When HfZrAg(110) surface in P4/mmm (d_slab = 4.5 Å) is calculated with r2SCAN+SOC, the DOS within ~0.2 eV of EF is 1.256 states/eV per atom. We ran r²SCAN on V5Al3(100) surface in I-4m2 (d_slab = 3.7 Å) and found that its DOS within ~0.2 eV of EF is 0.846 states/eV per atom. We ran MACE-MPA-0 (machine-learned potential) on LaCoSb2(101) surface in P4/nmm (d_slab = 4.0 Å) and found that its E_surf is 0.64 J/m^2. We ran HSE06 on ordered Ba0.5Sr0.5Cl2(11-20) surface in R-3m (d_slab = 7.5 Å) and found that its mean nearest-neighbour (NN) spacing is 2.998 Å, its film thickness measured between the outermost atomic centers is 5.224 Å and its minimum atomic pair distance r_min is 2.897 Å. We ran SOGGA on a Ta_Hf center in 1T-hafnium ditelluride in P-3m1 (1/9 substitution) (remark: doubtful: it includes the strain energy of another functional's geometry) and found that its ΔE_sub is 1.50 eV. When a neutral Va_Ge center (site 4 of 11) in ordered Sn0.0625Ge0.6875Si0.25 in P1 (calculated in a cell of 32 atoms) is calculated with WC, the DOS within ~0.4 eV of EF is 0.161 states/eV per atom. We ran rVV10 on a neutral B_i center in RuRhAl12 in Amm2 (supercell size: 28 atoms, reference: pure elements) (remark: doubtful: it includes the strain energy of another functional's geometry) and found that its energy of formation is 1.38 eV. When Y5Bi4Se(100) surface in I4/m (d_slab = 9.7 Å) is calculated with vdW-DF-cx (remark: doubtful: it includes the strain energy of another functional's geometry), the E_surf is 0.97 J/m^2.